Simulation summary

Rb2Cu2STe (Amm2), +3% uniaxial strain along [010]
functional: HSE06
atomic volume: 36.1 A^3/atom

Nb2SrS6 (P-31m)
functional: r2SCAN
formation energy per atom: -1.31 eV atom⁻¹